Simulation summary

Within DFT-PBEsol, Co3Mn2Ni3 [No. 115] (+1% uniaxial strain parallel to [001]) is found to have a magnetic moment per atom of 1.19 μB/atom.
Within DFT (r2SCAN), Ca3InCoO6 [R-3c] is found to have a magnetic moment per atom of 0.00 μB/atom.
Within DFT-PBEsol, Co2CuPt [No. 8] is found to have a magnetic moment per atom of 0.91 μB/atom.
Within DFT (r2SCAN), Mn5FeSn2 [Amm2] (+2.4% biaxial strain in the (010) plane) is found to have a magnetic moment per atom of 2.30 μB/atom.
Within rSCAN, FeLiPt2 [No. 123] (remark: not the ground state) is found to have a magnetic moment per atom of 1.01 μB/atom.
Within DFT (LDA), Al5Co2MnNiPt [No. 6] is found to have a magnetic moment per atom of 0.10 μB/atom.
Within DFT (LDA), C2In2Mn3Ru3 [No. 99] ([001]–[110] shear strain: +3.6%) is found to have a magnetic moment per atom of 0.61 μB/atom.
Within DFT (LDA), beta-cobalt metal is found to have a magnetic moment per atom of 1.53 μB/atom. In the lab, Co (Fm-3m) shows a saturation moment per atom of 1.7 μB (fcc, approximate value).
CMnO2Sr [No. 47] (+2% uniaxial strain parallel to [100]) was studied in HSEsol, where its magnetic moment per atom equals 0.00 μB/atom.
La2MnS6Ti [No. 225] was studied in DFT-PBEsol, where its magnetic moment per atom equals 0.29 μB/atom.
Within rVV10, ReS3SeW [No. 156] is found to have a magnetic moment per atom of 0.05 μB/atom.
Within DFT-PBE, B3PtV3 [No. 63] is found to have a magnetic moment per atom of 0.00 μB/atom.
Within DFT-PBEsol, NiAs-type manganese monoselenide (+3% equibiaxial strain in (0001)) is found to have a magnetic moment per atom of 0.00 μB/atom.
Ge2Ni2O8Sr [No. 165] was studied in PBE+U, where its magnetic moment per atom equals 0.00 μB/atom.
Within DFT (r2SCAN), Ag2Cu5Mn3 [No. 123] (+1.6% equibiaxial strain in (001)) is found to have a magnetic moment per atom of 1.18 μB/atom.
Within LAK, CdFe5O8 [No. 216] (at 3 GPa) is found to have a magnetic moment per atom of 1.00 μB/atom.
Within DFT-PBE, TaMnFe4 [P-6m2] is found to have a magnetic moment per atom of 1.66 μB/atom.
Within DFT-PBEsol, InN4V3 [No. 221] (remark: not the ground state) is found to have a magnetic moment per atom of 0.38 μB/atom.
Within HSE03, NbO4Ti [No. 119] is found to have a magnetic moment per atom of 0.12 μB/atom.
Within DFT-PBEsol, Co4Fe7Ni3 [No. 6] is found to have a magnetic moment per atom of 1.82 μB/atom.
Within PBE+U, FFeLi8O5 [No. 173] is found to have a magnetic moment per atom of 0.00 μB/atom.
Within PBE+rVV10L+U, CdMnTe2 [No. 65] (ε_biax = +2% in the (100) plane, all other strains zero) is found to have a magnetic moment per atom of 0.00 μB/atom.
An atomically thin sheet of AsFe2I (uniaxially strained in-plane by -0.5%, normal to a shortest lattice vector) was studied in rVV10, where its magnetic moment per atom equals 1.26 μB/atom.
Ba3FeVO7 [I4mm] was studied in PBE+U, where its magnetic moment per atom equals 0.00 μB/atom.
Within hybrid DFT (HSE06), FNV [No. 65] (at the lattice parameters of NbNF) is found to have a magnetic moment per atom of 0.33 μB/atom.
O8OsSr4V [No. 65] was studied in DFT (r2SCAN), where its magnetic moment per atom equals 0.18 μB/atom.
O7Rb4V2 [No. 12] was studied in DFT (r2SCAN), where its magnetic moment per atom equals 0.00 μB/atom.
C2GeMn6Zn [No. 123] ([100]–[001] shear strain: +2.25%) was studied in DFT-PBEsol, where its magnetic moment per atom equals 0.84 μB/atom.
Within DFT (r2SCAN), O15Pb5SnV4 [No. 8] is found to have a magnetic moment per atom of 0.00 μB/atom.
Co3Li4O8Te [No. 166] was studied in DFT (r2SCAN), where its magnetic moment per atom equals 0.56 μB/atom.
Within DFT (r2SCAN), Fe3Pt5 [No. 6] is found to have a magnetic moment per atom of 1.35 μB/atom.
alpha-manganese monotelluride was studied in revPBE, where its magnetic moment per atom equals 0.00 μB/atom.